Relaxed structures from a DFT study of interstitial Hf at the perfect 60° dislocation in Si (Fd-3m)

They can include metastable forms and reference structures, such as a clean host or a free molecule. Learned potentials proposed many of the starting structures, and made any amorphous part.

The defect in the dipole's cell (HfSi576, charge +1, net moment 1 μB), relaxed in r2SCAN:
577
Lattice="18.2425 -18.9558 -1.0481 21.6862 18.9558 0.6063 0 0 15.3992" pbc="T T T"
Si 23.815 -0.403 -0.191
Si 25.969 0.435 -0.184
Si 17.608 -2.759 -0.064
Si 19.837 -16.201 0.013
Si 22.117 -15.406 0.023
Si 20.032 -6.72 0.048
Si 22.24 -5.926 0.045
Si 15.462 -3.596 0.005
Si 22.05 -3.563 -0.034
Si 28.789 -3.421 0.028
Si 24.246 -2.742 0
Si 15.543 -15.389 0.07
Si 15.66 -13.05 0.139
Si 22.27 -13.041 0.071
Si 24.538 -12.284 0.109
Si 17.861 -12.233 0.089
Si 17.89 -9.879 0.107
Si 24.569 -9.897 0.104
Si 20.098 -9.081 0.08
Si 13.492 -6.833 0.145
Si 26.785 -6.697 0.112
Si 15.632 -5.948 0.085
Si 11.294 -3.182 0.141
Si 13.537 -9.15 0.176
Si 26.816 -9.106 0.16
Si 29.008 -5.815 0.152
Si 11.338 -9.878 0.345
Si 10.892 -0.933 0.329
Si 31.87 -2.483 0.408
Si 9.124 -6.146 0.482
Si 38.828 -0.422 0.523
Si 32.437 -0.219 0.48
Si 34.657 0.504 0.518
Si 6.911 -6.791 0.604
Si 9.141 -3.86 0.587
Si 35.021 2.81 0.745
Si 4.998 -2.749 0.757
Si 30.79 3.854 0.934
Si 33.028 6.772 0.888
Si 5.443 -0.413 0.969
Si 7.715 0.311 1.037
Si 1.171 0.413 0.979
Si 30.811 6.139 1.011
Si 8.404 2.621 1.132
Si 28.596 9.858 1.141
Si 29.092 0.861 1.194
Si 28.65 3.12 1.34
Si 10.841 3.294 1.339
Si 10.839 5.748 1.292
Si 26.445 6.792 1.327
Si 13.081 9.07 1.308
Si 26.402 9.116 1.302
Si 24.306 13.061 1.35
Si 17.673 5.917 1.431
Si 24.296 5.927 1.391
Si 13.09 6.642 1.355
Si 19.885 6.711 1.43
Si 19.835 9.074 1.401
Si 15.339 9.868 1.372
Si 22.048 9.874 1.376
Si 22.099 12.234 1.397
Si 15.394 12.265 1.372
Si 17.673 13.025 1.416
Si 24.468 15.414 1.421
Si 15.617 2.73 1.492
Si 22.303 2.747 1.538
Si 17.824 3.551 1.512
Si 24.457 3.574 1.472
Si 17.884 15.39 1.489
Si 20.158 16.192 1.488
Si 13.968 -0.454 1.673
Si 20.529 -0.411 1.72
Si 16.105 0.393 1.66
Si 22.709 0.407 1.73
Si 27.186 -0.312 1.755
Si 18.727 -3.567 1.88
Si 25.488 -3.51 1.948
Si 14.365 -2.805 1.924
Si 20.905 -2.76 1.871
Si 16.545 -16.229 1.978
Si 18.777 -15.395 1.951
Si 18.935 -13.035 2.005
Si 21.171 -12.238 1.997
Si 21.211 -9.871 2.006
Si 16.792 -9.093 2.038
Si 23.446 -9.085 2.02
Si 16.726 -6.742 2.012
Si 23.398 -6.706 1.982
Si 18.908 -5.926 1.966
Si 25.629 -5.893 2.017
Si 12.357 -3.909 2.045
Si 27.716 -2.635 1.973
Si 14.585 -12.253 2.073
Si 14.61 -9.919 2.099
Si 27.964 -9.921 2.104
Si 30.201 -6.603 2.114
Si 12.43 -6.191 2.123
Si 32.505 -5.872 2.232
Si 10.233 -9.164 2.309
Si 32.716 -3.491 2.341
Si 31.237 0.717 2.274
Si 10.225 -6.864 2.368
Si 35.042 -2.752 2.371
Si 8.124 -2.953 2.547
Si 35.543 -0.415 2.454
Si 37.807 0.39 2.466
Si 5.865 -5.97 2.553
Si 5.941 -3.643 2.65
Si 33.98 3.632 2.685
Si 10.845 -0.899 2.774
Si 31.778 2.945 2.78
Si 34.064 5.958 2.785
Si 2.209 -0.4 2.905
Si 4.492 0.404 2.94
Si 8.568 -0.671 2.958
Si 4.963 2.742 2.996
Si 29.714 6.828 2.985
Si 29.695 9.13 3.04
Si 7.306 3.465 3.06
Si 7.419 5.856 3.091
Si 27.554 6.03 3.237
Si 9.706 6.601 3.194
Si 11.951 9.914 3.209
Si 25.312 9.92 3.222
Si 12.147 2.629 3.319
Si 14.282 5.884 3.302
Si 16.517 6.698 3.342
Si 23.191 6.722 3.315
Si 16.479 9.079 3.307
Si 23.137 9.077 3.293
Si 18.72 9.861 3.326
Si 18.777 12.23 3.339
Si 25.347 12.249 3.258
Si 21.02 13.027 3.334
Si 25.554 2.787 3.415
Si 14.392 3.501 3.381
Si 21.17 3.559 3.444
Si 27.647 3.701 3.367
Si 21.005 5.917 3.361
Si 21.216 15.387 3.402
Si 23.454 16.217 3.379
Si 12.684 0.309 3.501
Si 18.986 2.752 3.458
Si 17.213 -0.419 3.626
Si 19.376 0.405 3.617
Si 23.914 -0.395 3.676
Si 26.086 0.478 3.679
Si 22.073 -3.557 3.814
Si 17.614 -2.763 3.794
Si 24.283 -2.745 3.837
Si 19.838 -16.195 3.865
Si 15.484 -15.425 3.908
Si 22.116 -15.393 3.873
Si 22.275 -13.028 3.92
Si 17.845 -12.249 3.938
Si 20.094 -9.085 3.929
Si 20.034 -6.721 3.895
Si 15.631 -5.954 3.941
Si 22.244 -5.924 3.893
Si 15.471 -3.6 3.851
Si 11.216 -3 3.854
Si 15.637 -13.073 3.977
Si 24.546 -12.265 3.957
Si 17.884 -9.889 3.956
Si 24.586 -9.873 3.953
Si 26.841 -9.074 4.01
Si 26.825 -6.65 3.962
Si 29.077 -5.76 4.022
Si 29.07 -3.316 3.951
Si 13.54 -9.181 4.056
Si 13.505 -6.871 4.05
Si 11.335 -9.901 4.201
Si 31.507 -2.632 4.197
Si 32.097 -0.305 4.218
Si 9.133 -6.099 4.32
Si 34.434 0.419 4.337
Si 6.921 -6.761 4.447
Si 9.133 -3.801 4.411
Si 38.833 -0.427 4.378
Si 5.025 -2.752 4.625
Si 34.944 2.742 4.573
Si 33.017 6.748 4.744
Si 1.156 0.42 4.824
Si 30.808 3.785 4.78
Si 5.546 -0.426 4.862
Si 30.805 6.083 4.868
Si 7.888 0.289 4.976
Si 8.438 2.626 4.993
Si 28.598 9.886 4.988
Si 10.846 5.752 5.147
Si 26.428 6.843 5.128
Si 26.396 9.155 5.126
Si 10.857 3.302 5.198
Si 24.295 5.938 5.237
Si 13.094 6.646 5.205
Si 13.081 9.073 5.157
Si 15.339 9.87 5.221
Si 22.05 9.873 5.227
Si 22.101 12.234 5.25
Si 15.386 12.265 5.219
Si 24.313 13.054 5.211
Si 15.606 2.731 5.339
Si 28.724 2.969 5.32
Si 24.444 3.584 5.325
Si 17.669 5.914 5.281
Si 19.884 6.708 5.282
Si 19.835 9.073 5.253
Si 17.667 13.023 5.264
Si 17.871 15.388 5.334
Si 24.487 15.41 5.287
Si 20.147 16.188 5.336
Si 22.295 2.753 5.381
Si 17.821 3.547 5.362
Si 13.836 -0.499 5.494
Si 16.001 0.383 5.493
Si 22.703 0.411 5.543
Si 20.538 -0.412 5.551
Si 18.735 -3.571 5.73
Si 20.913 -2.76 5.713
Si 27.243 -0.325 5.673
Si 16.521 -16.23 5.817
Si 18.763 -15.4 5.798
Si 21.167 -12.24 5.848
Si 23.402 -6.706 5.83
Si 18.915 -5.929 5.815
Si 12.281 -3.74 5.808
Si 25.519 -3.51 5.783
Si 14.363 -2.808 5.761
Si 27.772 -2.644 5.838
Si 18.929 -13.04 5.854
Si 14.597 -12.274 5.926
Si 21.211 -9.872 5.855
Si 16.795 -9.094 5.888
Si 23.448 -9.085 5.869
Si 16.734 -6.741 5.861
Si 12.38 -6.064 5.938
Si 25.636 -5.891 5.867
Si 14.625 -9.949 5.957
Si 27.969 -9.913 5.956
Si 30.22 -6.607 5.977
Si 10.236 -9.145 6.148
Si 32.51 -5.865 6.089
Si 32.642 -3.476 6.133
Si 10.216 -6.843 6.207
Si 34.996 -2.75 6.198
Si 31.381 0.654 6.224
Si 35.484 -0.416 6.258
Si 37.77 0.389 6.293
Si 5.883 -5.964 6.41
Si 8.19 -2.953 6.421
Si 29.099 0.866 6.398
Si 5.99 -3.634 6.514
Si 34.009 3.626 6.541
Si 31.824 2.933 6.639
Si 34.077 5.951 6.635
Si 2.185 -0.397 6.734
Si 4.452 0.416 6.75
Si 4.962 2.748 6.838
Si 29.709 6.843 6.819
Si 8.774 -0.729 6.915
Si 7.306 3.481 6.9
Si 7.42 5.868 6.936
Si 29.7 9.143 6.88
Si 9.707 6.609 7.043
Si 27.577 3.879 7.127
Si 27.505 6.162 7.057
Si 23.142 9.079 7.145
Si 11.957 9.913 7.065
Si 25.328 9.899 7.086
Si 25.365 12.237 7.116
Si 12.15 2.597 7.178
Si 25.558 2.791 7.249
Si 14.389 3.491 7.234
Si 14.278 5.878 7.154
Si 21.011 5.916 7.212
Si 16.512 6.694 7.193
Si 23.198 6.726 7.167
Si 16.475 9.075 7.156
Si 18.715 9.86 7.176
Si 18.769 12.228 7.188
Si 21.012 13.024 7.183
Si 21.202 15.384 7.247
Si 23.436 16.22 7.22
Si 18.988 2.752 7.308
Si 21.173 3.557 7.296
Si 17.208 -0.415 7.44
Si 12.749 0.283 7.424
Si 19.384 0.405 7.446
Si 23.809 -0.402 7.508
Si 25.949 0.442 7.495
Si 17.599 -2.759 7.629
Si 19.834 -16.2 7.711
Si 22.117 -15.402 7.722
Si 20.033 -6.723 7.745
Si 22.243 -5.926 7.74
Si 15.456 -3.597 7.702
Si 22.076 -3.562 7.652
Si 24.282 -2.741 7.665
Si 15.494 -15.429 7.769
Si 15.64 -13.079 7.836
Si 22.276 -13.033 7.77
Si 24.548 -12.27 7.809
Si 17.845 -12.249 7.788
Si 17.884 -9.89 7.805
Si 24.587 -9.875 7.804
Si 20.094 -9.086 7.778
Si 13.49 -6.834 7.843
Si 26.828 -6.648 7.813
Si 15.629 -5.949 7.783
Si 29.069 -3.305 7.839
Si 11.294 -3.181 7.841
Si 13.535 -9.151 7.874
Si 26.843 -9.074 7.862
Si 29.081 -5.757 7.878
Si 11.337 -9.882 8.043
Si 10.894 -0.932 8.03
Si 31.518 -2.626 8.052
Si 32.243 -0.327 8.143
Si 9.124 -6.144 8.183
Si 38.811 -0.423 8.217
Si 34.517 0.402 8.221
Si 6.912 -6.79 8.306
Si 9.142 -3.859 8.289
Si 34.962 2.736 8.43
Si 5.003 -2.75 8.456
Si 30.802 3.832 8.598
Si 33.025 6.769 8.581
Si 5.448 -0.414 8.668
Si 7.719 0.311 8.736
Si 1.161 0.412 8.677
Si 30.813 6.119 8.703
Si 29.048 0.895 8.847
Si 8.407 2.621 8.831
Si 28.596 9.859 8.842
Si 28.647 3.144 9.028
Si 10.843 3.294 9.039
Si 10.84 5.748 8.992
Si 26.439 6.804 9.034
Si 13.081 9.069 9.011
Si 26.399 9.124 9.008
Si 24.306 13.059 9.049
Si 17.672 5.919 9.13
Si 24.293 5.932 9.093
Si 13.091 6.642 9.056
Si 19.885 6.711 9.129
Si 19.834 9.074 9.1
Si 15.339 9.867 9.074
Si 22.048 9.873 9.075
Si 22.098 12.232 9.095
Si 15.387 12.261 9.07
Si 17.664 13.024 9.117
Si 24.475 15.411 9.118
Si 15.616 2.73 9.191
Si 22.301 2.749 9.237
Si 17.824 3.552 9.211
Si 24.454 3.58 9.168
Si 17.845 15.393 9.167
Si 20.133 16.19 9.18
Si 13.969 -0.455 9.372
Si 20.522 -0.41 9.418
Si 27.169 -0.292 9.441
Si 16.106 0.393 9.358
Si 22.701 0.408 9.423
Si 20.896 -2.76 9.543
Si 18.771 -15.396 9.647
Si 18.72 -3.569 9.565
Si 25.493 -3.507 9.62
Si 14.364 -2.806 9.624
Si 16.536 -16.231 9.672
Si 18.933 -13.036 9.702
Si 21.17 -12.238 9.695
Si 21.212 -9.871 9.702
Si 16.789 -9.097 9.735
Si 23.448 -9.083 9.717
Si 16.723 -6.745 9.708
Si 23.4 -6.704 9.676
Si 18.904 -5.928 9.66
Si 25.632 -5.889 9.711
Si 12.356 -3.91 9.746
Si 27.721 -2.608 9.685
Si 14.579 -12.261 9.768
Si 14.606 -9.925 9.795
Si 27.966 -9.92 9.807
Si 30.209 -6.612 9.833
Si 12.429 -6.192 9.822
Si 32.669 -3.512 9.948
Si 10.232 -9.166 10.006
Si 32.507 -5.894 9.951
Si 31.18 0.698 9.966
Si 10.224 -6.866 10.067
Si 35.014 -2.752 10.06
Si 35.517 -0.42 10.143
Si 8.126 -2.953 10.248
Si 37.789 0.389 10.161
Si 5.865 -5.969 10.253
Si 5.943 -3.642 10.35
Si 33.971 3.616 10.372
Si 10.847 -0.9 10.475
Si 31.772 2.921 10.458
Si 34.059 5.945 10.475
Si 2.212 -0.401 10.596
Si 4.495 0.404 10.635
Si 8.57 -0.671 10.658
Si 4.964 2.742 10.693
Si 29.715 6.817 10.675
Si 29.696 9.122 10.738
Si 7.306 3.466 10.758
Si 7.42 5.857 10.79
Si 27.552 6.033 10.942
Si 9.707 6.601 10.894
Si 11.953 9.907 10.918
Si 25.31 9.923 10.928
Si 12.148 2.628 11.019
Si 14.283 5.882 11.002
Si 16.516 6.698 11.044
Si 23.188 6.723 11.017
Si 16.478 9.08 11.01
Si 23.136 9.077 10.994
Si 18.72 9.861 11.026
Si 18.775 12.229 11.037
Si 25.347 12.251 10.961
Si 21.019 13.026 11.031
Si 25.55 2.791 11.113
Si 14.392 3.499 11.081
Si 21.168 3.559 11.143
Si 27.646 3.701 11.055
Si 21.003 5.917 11.061
Si 21.216 15.386 11.085
Si 23.455 16.216 11.069
Si 12.686 0.309 11.201
Si 18.985 2.752 11.157
Si 17.21 -0.421 11.325
Si 19.373 0.404 11.317
Si 23.9 -0.391 11.374
Si 26.077 0.482 11.367
Si 15.472 -3.602 11.548
Si 22.035 -3.562 11.486
Si 17.616 -2.765 11.488
Si 24.23 -2.746 11.485
Si 19.84 -16.195 11.558
Si 15.496 -15.414 11.608
Si 22.117 -15.395 11.569
Si 22.273 -13.03 11.617
Si 17.848 -12.246 11.635
Si 20.092 -9.086 11.625
Si 20.027 -6.723 11.589
Si 15.629 -5.957 11.639
Si 22.235 -5.927 11.583
Si 11.217 -3.001 11.555
Si 15.639 -13.065 11.674
Si 24.543 -12.27 11.655
Si 17.882 -9.888 11.653
Si 24.58 -9.88 11.651
Si 26.832 -9.085 11.711
Si 13.503 -6.876 11.748
Si 26.809 -6.664 11.659
Si 29.051 -5.768 11.729
Si 28.916 -3.342 11.679
Si 13.537 -9.187 11.753
Si 11.33 -9.91 11.897
Si 31.691 -2.643 11.912
Si 32.15 -0.269 11.904
Si 9.133 -6.1 12.019
Si 6.921 -6.763 12.146
Si 9.134 -3.801 12.112
Si 38.843 -0.427 12.06
Si 34.476 0.448 12.056
Si 5.023 -2.751 12.322
Si 34.955 2.767 12.268
Si 33.012 6.736 12.436
Si 1.162 0.42 12.514
Si 30.804 3.762 12.458
Si 5.546 -0.426 12.559
Si 30.797 6.07 12.564
Si 7.887 0.289 12.675
Si 8.438 2.626 12.692
Si 28.599 9.883 12.685
Si 10.846 5.75 12.847
Si 26.428 6.839 12.832
Si 26.396 9.153 12.83
Si 10.857 3.3 12.897
Si 24.294 5.937 12.938
Si 13.095 6.641 12.907
Si 13.083 9.066 12.861
Si 15.339 9.868 12.928
Si 22.049 9.874 12.927
Si 22.101 12.235 12.948
Si 15.391 12.264 12.934
Si 24.312 13.057 12.911
Si 15.606 2.729 13.039
Si 28.729 2.931 13.001
Si 24.442 3.583 13.025
Si 17.669 5.913 12.982
Si 19.883 6.707 12.983
Si 19.835 9.073 12.952
Si 17.672 13.021 12.967
Si 17.885 15.385 13.008
Si 24.483 15.412 12.983
Si 20.158 16.188 13.018
Si 22.293 2.754 13.082
Si 17.821 3.545 13.062
Si 13.836 -0.501 13.195
Si 16.002 0.38 13.194
Si 22.7 0.412 13.246
Si 20.535 -0.412 13.253
Si 18.734 -3.571 13.428
Si 20.911 -2.76 13.409
Si 27.224 -0.357 13.365
Si 16.541 -16.217 13.514
Si 18.777 -15.395 13.494
Si 21.168 -12.242 13.546
Si 23.377 -6.719 13.525
Si 18.916 -5.929 13.514
Si 12.284 -3.742 13.508
Si 25.325 -3.549 13.457
Si 14.368 -2.81 13.461
Si 27.523 -2.737 13.495
Si 18.932 -13.036 13.552
Si 14.601 -12.27 13.626
Si 21.204 -9.876 13.553
Si 16.797 -9.093 13.586
Si 23.438 -9.097 13.567
Si 16.734 -6.739 13.56
Si 12.38 -6.067 13.638
Si 25.607 -5.919 13.56
Si 14.625 -9.945 13.656
Si 27.966 -9.916 13.655
Si 30.215 -6.601 13.674
Si 10.236 -9.151 13.847
Si 32.516 -5.848 13.8
Si 10.216 -6.847 13.906
Si 32.828 -3.463 13.853
Si 35.111 -2.728 13.903
Hf 30.238 -1.772 13.888
Si 31.47 0.723 13.933
Si 35.55 -0.39 13.958
Si 37.818 0.4 13.986
Si 5.882 -5.964 14.108
Si 8.187 -2.953 14.12
Si 5.986 -3.633 14.213
Si 29.11 0.832 14.164
Si 34.029 3.639 14.245
Si 34.075 5.965 14.335
Si 2.185 -0.396 14.43
Si 4.451 0.416 14.447
Si 31.818 3.013 14.362
Si 4.961 2.747 14.535
Si 29.709 6.836 14.517
Si 8.771 -0.728 14.615
Si 7.305 3.48 14.598
Si 7.418 5.866 14.635
Si 29.698 9.139 14.577
Si 27.513 6.133 14.749
Si 9.707 6.608 14.741
Si 27.59 3.838 14.825
Si 23.142 9.079 14.845
Si 11.958 9.916 14.762
Si 25.328 9.9 14.786
Si 25.364 12.239 14.816
Si 12.149 2.596 14.878
Si 25.556 2.782 14.947
Si 14.388 3.489 14.934
Si 14.279 5.875 14.855
Si 21.011 5.916 14.912
Si 16.513 6.692 14.893
Si 23.197 6.726 14.868
Si 16.477 9.072 14.858
Si 18.717 9.859 14.876
Si 18.775 12.227 14.889
Si 21.015 13.025 14.882
Si 21.201 15.385 14.941
Si 23.435 16.222 14.916
Si 18.988 2.751 15.008
Si 21.174 3.556 14.998
Si 17.209 -0.416 15.142
Si 12.748 0.281 15.123
Si 19.385 0.403 15.149
